CrNb3S6(10-11) (P6_322, #182), terminated by Nb over S, S, Nb, S and Cr by DFT (r2SCAN) -> work function 3.91 eV
Ti5VC3 (C2/m), (001) surface, ending in Ti over Ti2C and V by DFT (r2SCAN) -> work function 4.17 eV